DFT results

Formula	Case	Theory	Remark	Apparent activation energy relative to the separated reactants [eV]	Activation energy Ea referenced to the adsorbed state [eV]
methylated a-SiO2 representing SiOCH, with surface densities of 2.8 nm⁻² for Si-CH3 and 1.4 nm⁻² for OH	reaction [C2H3O2]* + Ru(EtCp)(NC4H4) → EtCp* + [C2H3O2]Ru(NC4H4) (Ru(EtCp)(NC4H4) = (ethylcyclopentadienyl)(pyrrolyl)ruthenium) at a full inhibitor layer of acetic acid (bound by AcOH + OH* → C2H3O2* + H2O; 0.7 per nm²), 1.45 nm² supercell	ωB97M-V//r2SCAN+rVV10	not checked against measurements; a higher saddle may lie on the way; from a constrained structure, not a true saddle; one patch of a glass that a learned potential made; the constraint may raise the top; the slab may have a lower form	3.21	3.94